{"compound": "low-density non-crystalline InGaZnO4 (mass density 5.53 g/cm³)", "system": "In atom (bonded to 5 O; to 6 O without the defect; 2.96 Å from the defect) at an O vacancy holding two H (charge 0; as two H on metals; the missing O was bonded to 2 In, 1 Ga and 1 Zn; nearest metals Ga at 1.7 Å, Zn at 2.1 Å, In at 2.5 Å, In at 2.8 Å and Ga at 2.9 Å)", "method": "LAK on r2SCAN geometries", "remark": "such values missed their lab check, which had only other elements; a learned potential made the glass", "C_Q (e²qQ/h) of ¹¹⁵In [MHz]": -154}